Simulation summary

crystal & space group & case & method & remark & result \\
\hline
NaAgGeO3 & Pmm2, no. 25 & - & MACE-MPA-0 (machine-learned potential) & - & cell volume per atom 15 A^3/atom \\
rutile GeO2 & P42/mnm & +0.5% biaxial strain in the (001) plane & GGA-PBEsol & - & out-of-plane strain normal to (001) -0.306 % \\
Si5C3Ge2 & Imm2, no. 44 & +1% uniaxial strain along [001] & PET-MAD-S 1.6 (machine-learned potential) & - & cell volume per atom 14 A^3/atom \\
titanium orthosilicate & Pmc21, no. 26 & - & MACE-MPA-0 (machine-learned potential) & - & lowest Γ-point phonon frequency excluding acoustic modes (imaginary reported as negative) 61.08 1/cm \\
Sc2CuO3S & P-6m2, no. 187 & - & r²SCAN & - & near-Fermi-level density of states (DOS, window half-width ≈ 0.2 eV) 0.308 states/eV per atom \\
HfSSe & P2/m, no. 10 & -0.5% uniaxial strain along [001] & PET-OMat-S+D3(BJ) (machine-learned potential) & - & strain-induced change in total energy 0.226 meV per atom; σ (uniaxial, tension positive) -0.616 GPa \\
ScInN2 & C2/m, no. 12 & +2.25% biaxial strain in the (001) plane & MACE-MPA-0 (machine-learned potential) & - & cell volume per atom 13 A^3/atom \\
NiSi2 & Fm-3m & +2% biaxial strain in the (111) plane, other dimensions held & SevenNet-l3i5 (machine-learned potential) & without LO-TO splitting & highest optical phonon frequency at Γ 255 1/cm \\